DFT results

CsCd4Bi3 (space group P4/mmm), +2.4% uniaxial strain along [110]; PET-MAD-S 1.6 (machine-learned potential); volume: 34.2 Å³/atom
Cu₂BaSiSe₄ (space group #23); r2SCAN meta-GGA; volume: 25.5 Å³/atom
SnSrCu₂Se₄ (space group #121), under an applied pressure of 4 GPa; r2SCAN meta-GGA; volume: 23.0 Å³/atom
AlPd₇ (space group #139), (001)-plane biaxial strain: +1.6%; MEAM (force field); volume: 14.5 Å³/atom
PdBa₃O₄ (space group #167); PET-OMat-S (machine-learned potential); volume: 19.8 Å³/atom
Co₄N (space group #221); SCAN; volume: 10.2 Å³/atom
HgCd₃S₄ (space group #25); r2SCAN meta-GGA; volume: 25.7 Å³/atom
SnPt₂U (space group #194), (0001)-plane biaxial strain: +2.4%; BEEF-vdW (remark: doubtful); volume: 23.3 Å³/atom